According to SevenNet-0 (machine-learned potential), RhCo2Pt (I-4m2) has a lowest ω_opt(Γ) (< 0 if imaginary) of 122.2 1/cm.